Computed values

DFT-r2SCAN predicts that K3AsO3S (space group R3c) has an E(VB) − E(VB−1) of 0.00 eV.

r2SCAN+rVV10 gives thallium scandium protactinium sulfide (Tl3Sc2PaS6) (space group C2/m) a d_NN(Sc–S) of 2.60 Å, a d_NN(Pa–S) of 2.71 Å and a d_NN(Tl–S) of 3.27 Å.

r2SCAN+U predicts that Cr2UO6 (space group P-31m) has a bulk-to-shear modulus ratio of 2.46, a longitudinal acoustic velocity of 6.82 km/s, a shear wave velocity of 3.50 km/s, a mean sound speed of 3.92 km/s, a Debye temperature of 523 K and a minimal lattice thermal conductivity (k_min) of 1.5 W m-1 K-1.

r2SCAN+rVV10 predicts that the Sr-Rh-Bi compound SrRhBi (space group P2_1/c) has an EFG V_zz (Sr) of 4.36 ×10²¹ V/m², a Sr quadrupolar asymmetry parameter η_Q of 0.86, a size of the Sr NMR quadrupolar coupling C_Q of 32.2 MHz, a highest-frequency Sr NQR line of 5.03 MHz, an EFG V_zz (Rh) of -6.48 ×10²¹ V/m² and a Rh quadrupolar asymmetry parameter η_Q of 0.84.

DFT-HSE06 predicts that potassium iridium fluoride (K3IrF6) (space group P2_1/c) has a calculated energy band gap of 4.79 eV.

r2SCAN+rVV10 gives tantalum vanadium selenide (TaVSe3) (space group C2/m) a formation enthalpy of -0.82 eV per atom.

DFT-r2SCAN gives the Sr-Mg-Pd-Sn compound SrMg2Pd2Sn2 (space group R-3m) an ε_2 at 3 eV excluding the intraband (Drude) term of 7.3 and an ε_2 at 5 eV excluding the intraband (Drude) term of 6.3.

DFT-r2SCAN predicts that rubidium gold fluoride (Rb2AuF5) (space group P4/mmm) has a hull distance of 86 meV/atom, an atomization energy per atom of 3.26 eV per atom, a density of 4.69 g cm⁻³ and an E_form (SOC) of -2.111 eV per atom.

DFT-r2SCAN gives PtAl4Ge (space group P4/mmm) a lightness (L*) of 75, a color coordinate a* of -4, a CIELAB b* (+ yellow, − blue) of -9 and a chroma (C*_ab) of 10.

DFT-r2SCAN predicts that Sr3Y(BO3)3 (space group R-3) has a CBM effective mass of 0.58 mₑ.

DFT-r2SCAN gives the Ca-La-Rh-Au compound CaLaRhAu (space group Amm2) an ε_2 at 0.5 eV excluding the intraband (Drude) term of 41, an ε_2 at 0.75 eV excluding the intraband (Drude) term of 17, an ε_2 at 1 eV excluding the intraband (Drude) term of 24, an ε_2 at 1.25 eV excluding the intraband (Drude) term of 31, an ε_2 at 1.5 eV excluding the intraband (Drude) term of 23 and an ε_2 at 2 eV excluding the intraband (Drude) term of 19.

r2SCAN+rVV10 gives PaZrI6 (space group P-31m) a VBM-referenced center of mass of the occupied I 5p partial DOS of -3.73 eV.